DFT results

Within rev-vdW-DF2, CH3OH adsorbed at Ru(10-15) with 1.2 nm⁻² of pre-adsorbed chd (1.69 nm² cell, chd: 1,3-cyclohexadiene) (remark: this method missed its lab check on clean surfaces; the clean surface's cell may differ in width) is found to have an adsorption energy penalty vs. the clean surface (positive = weaker binding) of 0.21 eV.
MoCp2Cl2 adsorbed on Mo(110) precovered with 11.4 H per nm² (slab cell with a surface area of 1.75 nm²) was studied in RPBE//rev-vdW-DF2 (remark: the same calculation in rev-vdW-DF2 missed its lab check on clean surfaces; an adsorbed state may be short-lived; it may split as it lands; it binds differently on the clean surface), where its adsorption energy penalty vs. the clean surface (positive = weaker binding) equals 0.30 eV.